Simulation summary

crystal & symmetry & theory & remark & Ga–Sb bond-stretching force constant (4 nearest Sb neighbours) [eV/Å²] \\
\hline
zinc-blende GaSb & F-43m & PBEsol & the host's gap nearly or wholly closes in this functional & 5.1 \\